DFT results

| Compound | System | Theory | Remark | IR intensity per cell with the field normal to the surface [km/mol] |
|---|---|---|---|---|
| amorphous SiO2 surface model (OH coverage = 4.1 nm⁻²) | band of the rock of CH3 bonded to Si (the highest in wavenumber of 3 such; 2 modes per cell) at the reacting site after the step O-H* + SiMe3Cl → O-SiMe2Cl* + CH4, 1.5 nm² supercell | DFT-PBEsol | not checked against measurements; one small patch, and a learned potential made the glass; the product may have lower forms | 33 |
| Si(100)-(2×1)-H phase with all dimers doubly occupied as H–Si–Si–H | band of the bend of CH bonded to two C and Hf (mixed with the C-C stretch of CH bonded to two C and Hf; the highest in wavenumber of 6 such; 2 modes per cell) at the reacting site after the step Si-H* + HfCp(NMe2)3 → Si-Hf(C5H5)(NMe2)2* + HNMe2, 1.2 nm² supercell | DFT-PBEsol | not checked against measurements; the product may have lower forms | 2.0 |